Calculated properties

ZrVTi2Ge2Si6 (C2)
functional: GGA-PBEsol
remark: doubtful: the average over energy may be far from the value at the Fermi level itself, and can even change the other way
electronic DOS in a window of about ±0.4 eV centered on the Fermi energy: 0.309 states/eV per atom

trigonal magnesium antimonide (Mg$_3$Sb$_2$) (P$\bar{3}$m1, #164), at the lattice parameters of Mg$_3$Bi$_2$
functional: PET-OMat-S (machine-learned potential)
c$_{11}$: 53.25 GPa
c$_{12}$: 27.33 GPa
c$_{13}$: 12.67 GPa
c$_{33}$: 52.20 GPa
c$_{44}$: 3.94 GPa